First-principles data

formula  symmetry  theory  result
CaCdGe  P-62m  DFT-r2SCAN  shear modulus 41 GPa; Young's modulus 99 GPa
Y5Sm11O24  No. 1  DFT-r2SCAN  bulk modulus 144 GPa
Ga3Ca3Si2  No. 63  DFT-r2SCAN  formation energy -0.48 eV/atom
CuAu-type In0.5Ga0.5P  -  DFT-r2SCAN  magnetic moment 0.00 μB/atom